At the r2SCAN level, rhodium diffusion via vacancies in zirconium mononitride (ZrN) in Fm-3m, No. 225 (occupying the N lattice site, associated with a missing N atom) shows a QB(Rh, TS) from Bader charge analysis of -1.51 e, a μ(Rh) at the transition state of 0 μ_B, a defect relaxation volume in the saddle-point configuration of 21.6 Å³, a closest Rh-N contact in the saddle-point configuration of 2.11 angstrom and a closest Rh-Zr contact in the saddle-point configuration of 2.44 angstrom.
According to r2SCAN, Rh_i diffusion in trimolybdenum silicide (Mo3Si) in Pm-3n, No. 223 has a net atomic charge of Rh from Bader analysis, lowest-energy state of -1.24 e, a local magnetic moment on Rh in the most stable configuration of 0 μ_B, a relaxation volume in the lowest-energy state of 23.5 Å³, a d_min(Rh-Mo) in the lowest-energy configuration of 2.30 angstrom and a d_min(Rh-Si) in the lowest-energy configuration of 2.33 angstrom.